Calculated properties

| Formula | Symmetry | Method | Remark | Result |
|---|---|---|---|---|
| hexagonal Nb2GaC(0001)/hexagonal AlN(0001)B interface, coincidence cell 2 | - | r2SCAN+rVV10 | this method failed a lab check: work of separation | work of separation 4.13 J/m² |
| Fm-3m RbCl(100) on I4/mmm Ca4Sb2O(001) | - | r2SCAN+rVV10 with HSE06 band edges | - | valence offset (film less substrate) -4.79 eV; conduction offset (film less substrate) 0.133 eV |
| RhLaSiO | P4/nmm | r²SCAN | - | net moment 0.00 μB per atom |
| W(110) on HfSiO4(100) (zircon structure) | - | r2SCAN+rVV10 with HSE06 band edges | - | electron barrier 2.53 eV |
| bcc Li(110)/hexagonal AlN(10-10) interface | - | r2SCAN+rVV10 | this method failed a lab check: work of separation | work of separation 1.57 J/m² |
| Ta3B2C | Cmmm | r²SCAN | - | net moment 0.00 μB per atom |
| Be2OsNi2Pa | Cmmm | r²SCAN | - | net moment 0.00 μB per atom |
| AuAgHf6 | P4/mmm | r²SCAN | - | density 13.75 g/cm³; energy above competing phases 45 meV/atom; cohesive energy 5.73 eV/atom; states at Fermi level 0.73 per eV per atom |
| tetragonal Ba2Nb5O9(001)/tetragonal BaTiO3(100) interface | - | r2SCAN+rVV10 | this method failed a lab check: work of separation | work of separation 2.94 J/m² |
| ScRbSiO4 | I-4 | r²SCAN | - | energy of formation -3.05 eV per atom |
| antifluorite Li2O(111)/cubic CdTe(111)B interface | - | r2SCAN+rVV10 | - | work of separation 0.589 J/m²; shortest distance across 2.13 Å; interface dipole -1.05 eV |
| Hf0.8La0.2O1.9/GaN gate stack | - | dielectric-dependent PBE0 | a learned potential made the glass | calculated insulator gap 6.22 eV |
| FeTi2Sb2 | P-6m2 | r²SCAN | - | density 7.01 g/cm³; energy above competing phases 69 meV/atom; cohesive energy 4.21 eV/atom; states at Fermi level 0.27 per eV per atom |
| In0.875Ga0.125As0.4375P0.5625/In0.3125Al0.6875As0.9375P0.0625 heterostructure on a (001) InP substrate | - | HSE06 + SOC | - | electron barrier from the first layer into the second 0.711 eV; hole barrier from the first layer into the second 0.0816 eV; calculated first layer's gap 0.939 eV; calculated second layer's gap 1.73 eV |
| Hf(0001) bonded to Hf-terminated SrHfO3(010) | - | r2SCAN+rVV10 with HSE06 band edges | - | electron barrier 1.57 eV |
| GaAs1−xSbx (x = 0.5)/InxAl1−xAs (x = 0.5) heterostructure on a (001) In0.375Al0.625As substrate | - | HSE06 + SOC | - | electron barrier from the first layer into the second -0.0199 eV; hole barrier from the first layer into the second 0.700 eV; calculated first layer's gap 0.788 eV; calculated second layer's gap 1.47 eV |
| cubic BP(110) on rhombohedral LaAlO3(10-14) | - | r2SCAN+rVV10 with HSE06 band edges | - | valence offset (film less substrate) 3.50 eV; conduction offset (film less substrate) 0.203 eV |
| hexagonal WC(10-11)/monoclinic TaSb2(001) interface, coincidence cell 4 | - | r2SCAN+rVV10 | - | work of separation 3.82 J/m²; shortest distance across 2.29 Å; contact potential 0.437 eV |
| Pnma Ca2Ge(100) on Pnma SrCaSi(100) | - | r2SCAN+rVV10 with HSE06 band edges | - | valence offset (film less substrate) 0.319 eV; conduction offset (film less substrate) 0.172 eV |
| Ir(001) bonded to β-gallia-type Al2O3(100) | - | r2SCAN+rVV10 | - | spacing 2.37 Å |
| delafossite PtCoO2(0001)/orthorhombic Al4CO4(110) interface | - | r2SCAN+rVV10 | - | shortest distance across 2.04 Å; interface dipole 0.122 eV |
| RuAl(110) on YAlO3(100) (orthorhombic perovskite structure) | - | r2SCAN+rVV10 | this method failed a lab check: a work of adhesion's change between two substrates | work of separation 1.51 J/m²; work of adhesion (at most twice the metal's surface energy) 1.51 J/m²; contact angle 116 degrees |
| P63mc PbI2(0001) [4H polytype] on C2/m MnPS3(001) | - | r2SCAN+rVV10 with HSE06 band edges | - | valence offset (film less substrate) 0.222 eV; conduction offset (film less substrate) -0.567 eV |
| hexagonal TaS2(0001)/Chevrel-phase Mo3Te4(10-11) interface | - | r2SCAN+rVV10 | - | work of separation 0.353 J/m²; shortest distance across 2.83 Å; contact potential 1.12 eV |